Computed values

When NbW2C3 in P-6m2 (P3m1 order with 33% unlike pairs) is calculated with PW91, the atomic volume is 12 Å³ per atom.